Calculations on an ordered monolayer of the alcohol C10H5F17O (R-OH → RO* + H*, R = 1H,1H,2H,2H-perfluorodecyl, H* on a surface anion) on bare tetragonal SrTiO3(001), SrO-ended (molecules packed at 3.3 per nm², 1 to a cell) with optB88-vdW on rev-vdW-DF2 geometries (remark: this kind of calculation missed its lab check; such changes were mostly too negative) yield a WF shift vs. uncoated substrate (flat-band vacuum-level step) of 2.35 eV.